DFT results

crystal & system & functional & result \\
\hline
protonolysis reaction TaI$_5$(g) + H$_2$O$_2$(g) → Ta(OOH)I$_4$(g) + HI(g) & - & ωB97X-D3(BJ) & r(Ta–I) of the reacting bond in the first reactant 2.61 Å; first-reactant Mayer bond order for the Ta–I bond that undergoes reaction 1.26; Hirshfeld charge q_Ta in reactant 1 0.34 e; r(H-O) for the reacting bond of reactant 2 0.97 Å; H–O Mayer bond order in the second reactant (reacting bond) 0.98 \\
the gas-phase ligand exchange TaI5 + Al(N(CH3)2)3 → Ta(N(CH3)2)I4 + Al(N(CH3)2)2I & - & ωB97X-D3(BJ) & r(Ta–I) of the reacting bond in the first reactant 2.61 Å; first-reactant Mayer bond order for the Ta–I bond that undergoes reaction 1.26; Hirshfeld charge q_Ta in reactant 1 0.34 e; r(Al-N) for the reacting bond of reactant 2 1.78 Å; Al–N Mayer bond order in the second reactant (reacting bond) 1.11; Hirshfeld partial charge on the Al atom of the second reactant 0.58 e \\
the reactant complex of the gas-phase protolysis TaI5 + CH3CH2OH → Ta(CH3CH2O)I4 + HI & singlet & ωB97X-D3(BJ) & tantalum–iodine distance for the bond that the reaction cleaves 2.70 Å; Ta-I MBO (bond broken on reaction) 1.12; hydrogen–oxygen distance for the bond that the reaction cleaves 0.97 Å; H-O MBO (bond broken on reaction) 0.92; Ta–O distance (bond formed in the reaction) 2.28 Å; MBO(Ta–O) for the bond formed during the reaction 0.34 \\
the product complex of the gas-phase ligand exchange Ta(CH3)3I2 + Al(CH3)3 → Ta(CH3)4I + Al(CH3)2I & singlet & ωB97X-D3(BJ) & tantalum–iodine distance for the bond that the reaction cleaves 2.92 Å; Ta-I MBO (bond broken on reaction) 0.61; aluminum–carbon distance for the bond that the reaction cleaves 5.28 Å; Al-C MBO (bond broken on reaction) 0.00; Ta–C distance (bond formed in the reaction) 2.16 Å; MBO(Ta–C) for the bond formed during the reaction 1.09 \\